First-principles data

PBEsol on HSE06 geometries predicts that the fluorine-yttrium pair (F<sub>O</sub>–Y<sub>Hf</sub>) in m-hafnium dioxide (charge +1, spin 1/2, on the O site with 3 Hf at a mean 2.08 Å, about C1 symmetry, nucleus: Hf with 7 O at 2.04 to 2.24 Å, 2.15 Å from the atom with the most spin) (remark: the isotropic part lacks core polarization) has an isotropic ¹⁷⁷Hf hyperfine coupling a of -11.4 MHz and an axial ¹⁷⁷Hf hyperfine coupling b (A∥ = a + 2b) of -0.45 MHz.